Simulation summary

PET-OMat-S (machine-learned potential) predicts that V3MgN (space group Pm-3m) (remark: without LO-TO splitting) has a highest Γ-point phonon frequency of 654 cm-1.
vdW-DF2 predicts that Lu (space group P63/mmc) (+0.75% uniaxial strain along [11-20]) (remark: without LO-TO splitting) has a highest Γ-point phonon frequency of 116 cm-1.
DFT-PBEsol predicts that Hg3Mg2Se5 (space group I-4m2) (remark: without LO-TO splitting) has a highest Γ-point phonon frequency of 298 cm-1.
PET-OMAD-S (machine-learned potential) predicts that Ga3Pd2RhY3 (space group P-62m) (remark: without LO-TO splitting) has a highest Γ-point phonon frequency of 187 cm-1.
DFT-PBEsol gives Al4Ir3Pt (space group Im-3m) (remark: without LO-TO splitting) a highest Γ-point phonon frequency of 326 cm-1.
PET-OMat-S (machine-learned potential) gives Ga4Fe3Mn (space group R3) (remark: without LO-TO splitting) a highest Γ-point phonon frequency of 282 cm-1.
SevenNet-0 (machine-learned potential) gives PbMn3Ge2 (space group P6/mmm) (remark: without LO-TO splitting) a highest Γ-point phonon frequency of 275 cm-1.
EAM (force field) gives NiPt4Co5 (space group P3m1) (remark: without LO-TO splitting) a highest Γ-point phonon frequency of 304 cm-1.
DFT-PBEsol predicts that Tl2CaSe2O8 (space group R-3m) (remark: without LO-TO splitting) has a highest Γ-point phonon frequency of 873 cm-1.
PET-OMAD-S+D3(BJ) (machine-learned potential) gives Ga5PAs2Sb2 (space group I-4m2) (remark: without LO-TO splitting) a highest Γ-point phonon frequency of 338 cm-1.
MACE-MPA-0 (machine-learned potential) predicts that NbFeLaBaO6 (space group I-4) (remark: without LO-TO splitting) has a highest Γ-point phonon frequency of 711 cm-1.
PET-OMAD-S (machine-learned potential) predicts that PtPdNb10 (space group C2/m) (remark: without LO-TO splitting) has a highest Γ-point phonon frequency of 219 cm-1.